{"formula": "trigonal In2AlSb2As", "sg": "P3m1", "case": "neutral In on the Al site, 24 atoms per supercell, pure elements as reference", "xc": "GGA-PBE", "remark": "doubtful: it includes the strain energy of another functional's geometry", "formation energy [eV]": 0.41}
{"formula": "vacancy-ordered double perovskite Cs2MoCl6", "case": "neutral Cs interstitial, 36 atoms per supercell, pure elements as reference", "xc": "GGA-PBEsol", "remark": "doubtful: it includes the strain energy of another functional's geometry", "formation energy [eV]": -2.43}
{"formula": "tetragonal In2GaAlAs4", "sg": "P-42m", "case": "neutral In vacancy defect, 32 atoms per supercell, pure elements as reference", "xc": "GGA-PBE", "formation energy [eV]": 3.19}
{"formula": "trigonal In2GaB3N3P3", "sg": "P31m", "case": "neutral B interstitial, 36 atoms per supercell, pure elements as reference", "xc": "optB88-vdW", "remark": "doubtful: it includes the strain energy of another functional's geometry", "formation energy [eV]": 3.01}
{"formula": "hexagonal ReB2", "case": "neutral H at an interstitial site, 24-atom host supercell, Re-rich regime", "xc": "MACE-MPA-0 (machine-learned potential)", "formation energy [eV]": 0.78}
{"formula": "hexagonal WMoN2", "sg": "P63/mmc", "case": "neutral N vacancy defect, 32 atoms per supercell, pure elements as reference", "xc": "GGA-PBEsol", "formation energy [eV]": 1.82}
{"formula": "trigonal Cd3ZnS4", "sg": "P3m1", "case": "neutral Cd vacancy defect (site 2 of 3), (0001) biaxial strain ε = -2.4% (indexed on the ordered crystal's axes), 32 atoms per cell, elemental reference states", "xc": "DFT-LDA", "remark": "doubtful", "formation energy [eV]": 3.23}
{"formula": "GaBP2", "sg": "R3m", "case": "neutral P vacancy (next to 3 B and 1 Ga), under +1% of biaxial strain in the (0001) plane ({111} on the underlying cubic axes), 28-atom cell, from the pure elements", "xc": "DFT-LDA", "remark": "doubtful: it includes the strain energy of another functional's geometry", "formation energy [eV]": 3.73}